Simulation summary

r²SCAN on r²SCAN+rVV10 geometries gives a vacuum-separated ZrO2 (010) slab containing 6 cation planes and constructed from the nonpolar orthorhombic structure (space group Pbcn) (indices defined for lattice constants 5.0, 5.6, 5.2 Å, nothing adsorbed) (remark: not checked against measurements; the Pbcn crystal isn't quite a minimum; it may have no barrier to the lower form; only metastable) a surface energy (mean of both faces) of 2.59 J m-2 and an energy above the bulk monoclinic (P21/c) polymorph of 829.1 meV per cation.

r²SCAN+rVV10 on rescaled PBEsol geometries gives the (243) surface of TiN (Fm-3m) (unreconstructed, vicinal to Ti-ended (111), lowest-energy edge termination in PBEsol at midway chemical potentials, whose least coordinated atom is Ti with 3 neighbours, with 1 more N atom per period than the crystal and its terraces would have) (remark: not checked against measurements; run without spin, though a magnetic state lies lower) a surface energy (chemical potentials midway between the pure elements' limits) of 3.80 J m-2.